| Crystal | Symmetry | System | Functional | Remark | Result |
|---|---|---|---|---|---|
| CsScCdBr6 | P312 | (11-20) surface, 14.0 Å film | HISS | doubtful: it includes the strain energy of another functional's geometry | E_surf 0.12 J m-2 |
| (101) Ti4Fe surface | No. 87 | thickness t = 11.0 Å | MS-PBEl | - | electronic DOS in a window of about ±0.2 eV centered on the Fermi energy 1.058 states/eV per atom |
| (001) NbCoSi surface | No. 129 | thickness t = 6.2 Å | vdW-DF-cx | - | vacuum work function 3.68 eV |
| Mg2Sn3O8 | C2/m | - | BLYP | - | conduction-band effective mass 0.31 m₀ |